Formula, Space group, System, Method, Result
La2Pt2SiAs, "Imm2, #44", -, DFT-r2SCAN, mean atomic volume 22.5 Å^3/atom
Ba3Ge4S, "I4/mcm, #140", -, DFT-r2SCAN, theoretical band gap E_g 0.67 eV
Ti2Pt2AlSb, P-4m2, -, DFT-r2SCAN, mean atomic volume 18.8 Å^3/atom
LiAgGaAlO4, "Pc, #7", -, DFT-HSE06, theoretical band gap E_g 2.93 eV
CaNi4B, P6/mmm, species: H2 O2, DFT-r2SCAN, negative of the reaction energy for H2 uptake 1.38 eV per molecule; relative mass taken up as H2 in the first step 0.59 %; negative of the reaction energy for O2 uptake 11.60 eV per molecule; relative mass taken up as O2 in the first step 4.7 %
(0001)-oriented Y6WO12 surface, "R-3, #148", -, DFT-r2SCAN, surface energy σ 0.89 J m⁻²
Ti3CO3, "P21/m, #11", -, DFT-r2SCAN, net magnetization 0.00 Bohr magnetons per atom
Li2HfBr6, "P-31m, #162", -, HSE06+D3, net magnetization 0.00 Bohr magnetons per atom
Zn9B2N8, "P213, #198", -, an optimally tuned hybrid with spin-orbit coupling, theoretical band gap E_g 1.75 eV
WMoTe4, "Pmmn, #59", -, r2SCAN+rVV10, mean atomic volume 25.7 Å^3/atom
(10-12)-oriented Ge3Te2Se surface, "P-3m1, #164", -, r2SCAN+rVV10, surface energy σ 0.33 J m⁻²
BaHf3N4, "R-3m, #166", -, DFT-r2SCAN, net magnetization 0.00 Bohr magnetons per atom
Lu15MgTi7SbO40, P1, -, r2SCANh, ΔE_f -3.52 eV/atom
Nb2Ni5Cu, Pmm2, -, DFT-r2SCAN, calculated density 9.23 g/cm³; energy above the lowest-energy combination of other phases 13 meV per atom; E_coh per atom 5.23 eV/atom; N(E_F) 0.45 per eV per atom
magnesium metastannate, "Ibca, #73", -, DFT-HSE06, net magnetization 0.00 Bohr magnetons per atom
CaSnF6, P-31c, -, r2SCAN+rVV10, "energy of the next band above the CBM at the same k-point, relative to the CBM 1.06 eV; minimum splitting between the top two valence bands near the VBM 0.00 eV; hole effective mass in the lightest direction 17.26 mₑ; hole effective mass in the heaviest direction 43.27 mₑ; abs(E_v↑ − E_v↓) 0.00 eV; splitting between the top two valence bands at the VBM 0.00 eV"